DFT results

* I1 Te3 (space group R-3m): r²SCAN+rVV10 exfoliation energy 16.5 meV/Å²
* intermetallic Nb5AlSn3 (space group Imm2): DFT (r2SCAN) formation energy -0.1 eV/atom
* calcium rhodium fluoride (CaRhF5) (space group C2/c): DFT (r2SCAN) volume 15 Å³/atom
* cesium niobium fluoride (Cs3NbF8) (space group I-42m): DD-r²SCANH with spin-orbit coupling computed band gap 9.2 eV
* ordered AlAs0.8P0.2 (space group Cmc2_1), Be_Al defect: a hydrogen-like model (on r²SCAN's band mass) defect's acceptor level, above the valence-band top 0.09 eV, defect's deepest level, from the nearer band edge 0.09 eV
* PdBi2 (space group Fm-3m), (331) surface: r²SCAN+rVV10 surface energy 0.7 J/m2
* MoAl3 (space group P63/mmc): DFT (r2SCAN) density 4.43 g/cm³, cohesive energy 4.10 eV/atom, states at Fermi level 0.606 per eV per atom
* Cu: the Cu(111) surface with 1 F and 2 S added, structure 806e8f: PBEsol energy from the start 0.74 eV
* CsRuRhP2 (space group I-4m2): r²SCAN+rVV10 formation energy -0.8 eV/atom
* thorium nickel antimonide (Th3Ni3Sb4) (space group I-43d): r²SCAN+rVV10 density 10.28 g/cm³, energy above competing phases -190 meV/atom, cohesive energy 5.53 eV/atom
* intermetallic AcIr (space group Pm-3m), (211) surface: DFT (PBE) work function 2.8 eV
* intermetallic PdPb (space group P6_3/mmc): r²SCAN+rVV10 formation energy -0.3 eV/atom